Calculated properties

HfSiSe (space group P4/nmm) (spin-orbit: if heavy) was studied in the Boltzmann equation for a metal (r2SCAN, scaled by Ziman's formula, with PBEsol's spin-orbit correction), where its phonon contribution to the electrical resistivity at 77 K (Ziman formula) equals 2.21 μΩ cm.
ordered Hf0.5Zr0.5Ru (space group Fm-3m) (spin-orbit: if heavy) was studied in the Boltzmann equation for a metal (r2SCAN, scaled by Ziman's formula, with PBEsol's spin-orbit correction), where its phonon contribution to the electrical resistivity at 77 K (Ziman formula) equals 0.84 μΩ cm.
ordered Hf0.5Ti0.5Ru (space group Fm-3m) (spin-orbit: if heavy) was studied in the Boltzmann equation for a metal (r2SCAN, scaled by Ziman's formula, with PBEsol's spin-orbit correction), where its phonon contribution to the electrical resistivity at 77 K (Ziman formula) equals 0.95 μΩ cm.
Li4Pd3Pt (space group P-6m2) (spin-orbit: if heavy) was studied in the Boltzmann equation for a metal (r2SCAN, scaled by Ziman's formula, with PBEsol's spin-orbit correction), where its phonon contribution to the electrical resistivity at 77 K (Ziman formula) equals 0.61 μΩ cm.
Li2PdPt (space group P-6m2) (spin-orbit: if heavy) was studied in the Boltzmann equation for a metal (r2SCAN, scaled by Ziman's formula, with PBEsol's spin-orbit correction), where its phonon contribution to the electrical resistivity at 77 K (Ziman formula) equals 0.72 μΩ cm.
HfScN2 (space group I41/amd) (spin-orbit: if heavy) was studied in the Boltzmann equation for a metal (r2SCAN, scaled by Ziman's formula, with PBEsol's spin-orbit correction), where its phonon contribution to the electrical resistivity at 77 K (Ziman formula) equals 0.79 μΩ cm.
Within the Boltzmann equation for a metal (r2SCAN, scaled by Ziman's formula, with PBEsol's spin-orbit correction), Zr2Hf5N2 (space group C2/m) is found to have a phonon contribution to the electrical resistivity at 77 K (Ziman formula) of 26.93 μΩ cm.
Within the Boltzmann equation for a metal (r2SCAN, scaled by Ziman's formula, with PBEsol's spin-orbit correction), MoTaCN (space group Pmm2) (spin-orbit: if heavy) is found to have a phonon contribution to the electrical resistivity at 77 K (Ziman formula) of 1.24 μΩ cm.
Within the Boltzmann equation for a metal (r2SCAN, scaled by Ziman's formula, with PBEsol's spin-orbit correction), ScHf2N3 (space group I4/mmm) (spin-orbit: if heavy) is found to have a phonon contribution to the electrical resistivity at 77 K (Ziman formula) of 1.22 μΩ cm.
Within the Boltzmann equation for a metal (r2SCAN, scaled by Ziman's formula, with PBEsol's spin-orbit correction), TiHfScN3 (space group Imm2) (spin-orbit: if heavy) is found to have a phonon contribution to the electrical resistivity at 77 K (Ziman formula) of 1.66 μΩ cm.
Cd2PtPd (space group P4/mmm) (spin-orbit: if heavy) was studied in the Boltzmann equation for a metal (r2SCAN, scaled by Ziman's formula, with PBEsol's spin-orbit correction), where its phonon contribution to the electrical resistivity at 77 K (Ziman formula) equals 0.79 μΩ cm.
Within the Boltzmann equation for a metal (r2SCAN, scaled by Ziman's formula, with PBEsol's spin-orbit correction), Mo3Ta (space group Fm-3m) (spin-orbit: if heavy) is found to have a phonon contribution to the electrical resistivity at 77 K (Ziman formula) of 0.69 μΩ cm.